Computed values

Compound, Space group, Functional, Result
Sc4Cu3Al intermetallic, "P4/mmm, No. 123", r2SCAN, minimum Sc–Cu interatomic distance 2.80 Å; minimum Sc–Al interatomic distance 2.88 Å
TlYGeS4, "P2_1/m, No. 11", r2SCAN+rVV10, minimum Ge–S interatomic distance 2.18 Å; minimum Y–S interatomic distance 2.75 Å; minimum Tl–S interatomic distance 3.09 Å
CoAl2Se4, R-3m, r2SCAN+rVV10, minimum Al–Se interatomic distance 2.31 Å; minimum Co–Se interatomic distance 2.56 Å
TiTa2Sn, Cmcm, r2SCAN, first-neighbor distance r(Ta–Ta) 2.80 Å; minimum Ti–Sn interatomic distance 2.82 Å
Ru2Si, Cm, r2SCAN, minimum Ru–Si interatomic distance 2.40 Å
strontium silver indium germanide (Sr2Ag3In4Ge), "P-4m2, No. 115", r2SCAN, minimum Ag–In interatomic distance 2.72 Å; minimum In–Ge interatomic distance 2.80 Å; minimum Sr–Ag interatomic distance 3.52 Å
palladium indium arsenide (Pd6In2As), "P-62m, No. 189", r2SCAN, minimum Pd–As interatomic distance 2.48 Å; minimum Pd–In interatomic distance 2.68 Å
magnesium tantalum vanadium oxide (Mg2TaVO6), "P2_1/m, No. 11", r2SCAN+U, minimum Ta–O interatomic distance 1.95 Å; minimum V–O interatomic distance 2.00 Å; minimum Mg–O interatomic distance 2.01 Å